r2SCAN+rVV10 run on CdH6I2N2 (C2/m, #12) finished: nearest neighbours (N–H) = 1.02 Å, nearest neighbours (Cd–N) = 2.27 Å, nearest neighbours (H–I) = 2.89 Å